Ca3GaGe3 in Imm2 by r²SCAN => absorption cross section per unit volume of a small sphere in water from 400 to 700 nm 9.9 μm²/μm³, absorption cross section per unit volume of a small sphere in water from 700 to 1350 nm 9.1 μm²/μm³